Calculated properties

Q: What does r2SCAN meta-GGA give for tetragonal MnCu3 in I4/mmm, no. 139?
A: The elastic tensor component C11 is 178 GPa, the elastic tensor component C12 is 129 GPa, the elastic tensor component C13 is 117 GPa, the elastic tensor component C33 is 178 GPa, the elastic tensor component C44 is 92.2 GPa and the elastic tensor component C66 is 92.6 GPa.

Q: What does r2SCAN meta-GGA give for YScAl4 in F-43m?
A: The elastic tensor component C11 is 193 GPa, the elastic tensor component C12 is 38.1 GPa and the elastic tensor component C44 is 65.2 GPa.

Q: What does r²SCAN+rVV10 give for orthorhombic SrCaMnTe3 in Cmcm, no. 63 (remark: elastically unstable)?
A: The elastic tensor component C11 is 71.4 GPa, the elastic tensor component C12 is 26.1 GPa, the elastic tensor component C13 is 15.1 GPa, the elastic tensor component C22 is 54.3 GPa, the elastic tensor component C23 is 15.9 GPa and the elastic tensor component C33 is 46.1 GPa.

Q: What does r2SCAN meta-GGA give for GeP7 in P21/c?
A: The elastic tensor component C11 is 160 GPa, the elastic tensor component C12 is 5.2 GPa, the elastic tensor component C13 is 7.3 GPa, the elastic tensor component C22 is 45.4 GPa, the elastic tensor component C23 is 14.3 GPa and the elastic tensor component C33 is 49.9 GPa.

Q: What does r2SCAN meta-GGA give for hexagonal LaPt4B in P6/mmm, no. 191?
A: The elastic tensor component C11 is 300 GPa, the elastic tensor component C12 is 139 GPa, the elastic tensor component C13 is 130 GPa, the elastic tensor component C33 is 324 GPa and the elastic tensor component C44 is 53.6 GPa.

Task: estimate the r2SCAN meta-GGA result for orthorhombic Hf2PdPt in Amm2, no. 38.
Answer: elastic tensor component C11 271 GPa, elastic tensor component C12 158 GPa, elastic tensor component C13 145 GPa, elastic tensor component C22 208 GPa, elastic tensor component C23 116 GPa and elastic tensor component C33 289 GPa

Task: estimate the r2SCAN meta-GGA result for orthorhombic SrPd5Ge2 in Immm, no. 71.
Answer: elastic tensor component C11 146 GPa, elastic tensor component C12 84.6 GPa, elastic tensor component C13 84.9 GPa, elastic tensor component C22 216 GPa, elastic tensor component C23 86.5 GPa and elastic tensor component C33 152 GPa

Task: estimate the r2SCAN meta-GGA result for tetragonal Ca2MnIr4Si3 in P-4m2, no. 115.
Answer: elastic tensor component C11 246 GPa, elastic tensor component C12 108 GPa, elastic tensor component C13 124 GPa, elastic tensor component C33 229 GPa, elastic tensor component C44 59.0 GPa and elastic tensor component C66 85.2 GPa

Q: What does r2SCAN meta-GGA give for monoclinic KSeO2F in P21/m, no. 11?
A: The elastic tensor component C46 is -2.6 GPa.

Task: estimate the r2SCAN meta-GGA result for tetragonal YAgAl3 in I4mm, no. 107.
Answer: elastic tensor component C11 135 GPa, elastic tensor component C12 62.1 GPa, elastic tensor component C13 67.3 GPa, elastic tensor component C33 136 GPa, elastic tensor component C44 54.7 GPa and elastic tensor component C66 60.8 GPa

Q: What does r2SCAN meta-GGA give for rock-salt LuS?
A: The elastic tensor component C11 is 275 GPa, the elastic tensor component C12 is 29.5 GPa and the elastic tensor component C44 is 24.9 GPa.

Task: estimate the r2SCAN meta-GGA result for monoclinic LaMg3Ni in P21/m, no. 11.
Answer: elastic tensor component C46 11.2 GPa